Simulation summary

HSE06 on r2SCAN geometries run on a-InGaZnO4 model prepared by cooling at 270 K/ps, O atom (bonded to 2 In and 1 Zn; to 3 In and 1 Zn without the defect; 3.87 Å from the defect) at interstitial H (charge -1; as a hydroxyl; nearest metals Ga at 2.5 Å, Ga at 2.6 Å, Zn at 2.6 Å, In at 2.7 Å and Ga at 2.8 Å) (remark: such values missed their lab check; a learned potential made the glass; it may ionize in a larger cell; metals trap two of the electrons, and in HSE06 such forms are almost never as stable as charge +1; includes a lasting rearrangement of the glass) finished: C_Q(¹⁷O) = 4.49 MHz